At the PBE0-D3(BJ)/SMD//B3LYP-D4 with no outer waters level, the aqueous conversion of [La(C6H4O2)2(H2O)5]⁻ (distorted capped square antiprismatic, singlet, ligand bound by 4 phenolic O) to [La(C6H4O2)2(H2O)3]⁻ (capped octahedral, singlet, ligand bound by 4 phenolic O) (balanced by liquid water; ligand, in any protonation state: catecholate) (remark: not checked against measurements) shows a Gibbs energy change under standard-state conditions at 25 °C of -9.6 kJ mol⁻¹.